Simulation summary

r2SCAN predicts that Ta$_2$MnIn intermetallic in P4/mmm has an electronic density of states near the Fermi level (within about 0.2 eV) of 0.576 states/eV per atom, an elastic stiffness c11 of 365.3 GPa, an elastic stiffness c12 of 88.38 GPa, an elastic stiffness c13 of 94.35 GPa, an elastic stiffness c33 of 259.2 GPa and a Poisson's ratio ν$_H$ in the Hill approximation of 0.305.